First-principles data

Compound	Case	Theory	Remark	Result
gaseous PdH(acac)	name: (acetylacetonato)hydridopalladium	ωB97M-V//ωB97X-D3(BJ)	-	C 2p share of the orbital emptied by vertical ionization 55 %; O 2p share of the orbital emptied by vertical ionization 36 %; Pd 4d share of the orbital emptied by vertical ionization 5 %; root-mean-square radius of the orbital emptied by vertical ionization 1.8 Å
gaseous ZnCpCl	name: chloro(cyclopentadienyl)zinc	ωB97M-V//ωB97X-D3(BJ)	-	C 2p share of the orbital emptied by vertical ionization 90 %; Cl 3p share of the orbital emptied by vertical ionization 5 %; root-mean-square radius of the orbital emptied by vertical ionization 1.9 Å
gaseous CuCp2	name: bis(cyclopentadienyl)copper	ωB97M-V//ωB97X-D3(BJ)	spin-contaminated	C 2p share of the orbital emptied by vertical ionization 79 %; Cu 3d share of the orbital emptied by vertical ionization 20 %; root-mean-square radius of the orbital emptied by vertical ionization 2.2 Å
gaseous Ti(MeCp)Br3	name: tribromo(methylcyclopentadienyl)titanium	ωB97M-V//ωB97X-D3(BJ)	-	C 2p share of the orbital emptied by vertical ionization 48 %; Br 4p share of the orbital emptied by vertical ionization 41 %; Ti 3d share of the orbital emptied by vertical ionization 6 %; root-mean-square radius of the orbital emptied by vertical ionization 2.5 Å
gaseous CuCp(PMe3)	name: (cyclopentadienyl)(trimethylphosphine)copper	ωB97M-V//ωB97X-D3(BJ)	-	C 2p share of the orbital emptied by vertical ionization 76 %; Cu 3d share of the orbital emptied by vertical ionization 20 %; root-mean-square radius of the orbital emptied by vertical ionization 1.9 Å
gaseous C2F4	name: tetrafluoroethylene	ωB97M-V//ωB97X-D3(BJ)	-	C 2p share of the orbital emptied by vertical ionization 54 %; F 2p share of the orbital emptied by vertical ionization 37 %; share of the orbital emptied by vertical ionization that lies outside the free atoms' occupied shells 8 %; root-mean-square radius of the orbital emptied by vertical ionization 1.4 Å
gaseous B(iPr)Cl2	name: dichloro(isopropyl)borane	ωB97M-V//ωB97X-D3(BJ)	-	C 2p share of the orbital emptied by vertical ionization 41 %; Cl 3p share of the orbital emptied by vertical ionization 38 %; H 1s share of the orbital emptied by vertical ionization 12 %; B 2p share of the orbital emptied by vertical ionization 4 %; root-mean-square radius of the orbital emptied by vertical ionization 2.1 Å
gaseous SnCl3(OSiMe3)	name: trichloro(trimethylsiloxo)tin	ωB97M-V//ωB97X-D3(BJ)	-	C 2p share of the orbital emptied by vertical ionization 52 %; O 2p share of the orbital emptied by vertical ionization 27 %; Si 3p share of the orbital emptied by vertical ionization 7 %; H 1s share of the orbital emptied by vertical ionization 5 %; root-mean-square radius of the orbital emptied by vertical ionization 2.0 Å
gaseous InMe3(SMe2)	name: (dimethyl sulfide)trimethylindium	ωB97M-V//ωB97X-D3(BJ)	-	C 2p share of the orbital emptied by vertical ionization 76 %; In 5p share of the orbital emptied by vertical ionization 11 %; H 1s share of the orbital emptied by vertical ionization 5 %; C 2s share of the orbital emptied by vertical ionization 5 %; root-mean-square radius of the orbital emptied by vertical ionization 2.1 Å
gaseous AlMe2Cl	name: chlorodimethylaluminium (DMAC)	ωB97M-V//ωB97X-D3(BJ)	-	C 2p share of the orbital emptied by vertical ionization 67 %; Cl 3p share of the orbital emptied by vertical ionization 18 %; Al 3p share of the orbital emptied by vertical ionization 4 %; C 2s share of the orbital emptied by vertical ionization 4 %; H 1s share of the orbital emptied by vertical ionization 4 %; root-mean-square radius of the orbital emptied by vertical ionization 2.1 Å
gaseous ZnEt(nPr)	name: ethyl(propyl)zinc	ωB97M-V//ωB97X-D3(BJ)	-	C 2p share of the orbital emptied by vertical ionization 80 %; H 1s share of the orbital emptied by vertical ionization 11 %; C 2s share of the orbital emptied by vertical ionization 5 %; share of the orbital emptied by vertical ionization that lies outside the free atoms' occupied shells 4 %; root-mean-square radius of the orbital emptied by vertical ionization 2.3 Å
gaseous ZnMe2	name: dimethylzinc	ωB97M-V//ωB97X-D3(BJ)	-	C 2p share of the orbital emptied by vertical ionization 88 %; C 2s share of the orbital emptied by vertical ionization 6 %; share of the orbital emptied by vertical ionization that lies outside the free atoms' occupied shells 5 %; root-mean-square radius of the orbital emptied by vertical ionization 2.0 Å